Fe2Ni [Fd-3m] by PBE => formation enthalpy 0.17 eV per atom
CaHfNi4Si4 [#12] by PBE (remark: doubtful: it includes the strain energy of another functional's geometry) => formation enthalpy -0.66 eV per atom
Sr2TeSeO6 [#6] by PBEsol => formation enthalpy -2.00 eV per atom
TaNbSe5 [#38] by LAK (remark: doubtful: it includes the strain energy of another functional's geometry) => formation enthalpy -0.38 eV per atom
Co3Pd2Ni2 [#160] by LDA (remark: doubtful: it includes the strain energy of another functional's geometry) => formation enthalpy 0.16 eV per atom
Ge2Bi2SeTe4 [#8] by PBEsol => formation enthalpy -0.13 eV per atom
Pb2CuTeO6 [Fm-3m] by MACE-MPA-0 (machine-learned potential) (remark: doubtful: it relaxed to a cell whose proportions differ from the given one's by over 8%) => formation enthalpy -1.07 eV per atom
perovskite potassium trifluoromagnesate by PET-MAD-S 1.6 (machine-learned potential) => formation enthalpy -3.60 eV per atom
Pb2SSe [#15] by PET-OMat-S (machine-learned potential) => formation enthalpy -0.55 eV per atom
Tl2IBr [#123] by PBEsol => formation enthalpy -0.79 eV per atom
TiSi2C3 [P3m1] by AM05 (remark: doubtful: it includes the strain energy of another functional's geometry) => formation enthalpy -0.15 eV per atom
CdZnSeTe [#156] by PBE => formation enthalpy -0.42 eV per atom
HfPtS4 [#10] by r2SCAN+D3(BJ) => formation enthalpy -1.11 eV per atom
Cs4PCl [#187] by r2SCAN (remark: doubtful: it includes the strain energy of another functional's geometry) => formation enthalpy -0.87 eV per atom
BNO4 [P3121] by SevenNet-0 (machine-learned potential) => formation enthalpy -0.66 eV per atom
CuNi2O3 [C2/m] by PBEsol => formation enthalpy -0.62 eV per atom
Ge3Si8C [#8] by PBEsol => formation enthalpy 0.26 eV per atom
GaAlP2 [#8] by PET-MAD-S 1.6 (machine-learned potential) => formation enthalpy -0.62 eV per atom
WAs [#186] by PET-OMat-S (machine-learned potential) => formation enthalpy 0.41 eV per atom
CeOSe [#216] by SevenNet-0 (machine-learned potential) => formation enthalpy -1.91 eV per atom
strontium copper tellurate (Sr2CuTeO6) [#225] by PBEsol => formation enthalpy -1.87 eV per atom
HfZrMo2Si2 [#26] by PET-OMat-S (machine-learned potential) => formation enthalpy -0.71 eV per atom
HfSnSi2O8 [I-4m2] by PBE => formation enthalpy -2.64 eV per atom
TiMoCN [R3m] by r2SCAN => formation enthalpy -0.86 eV per atom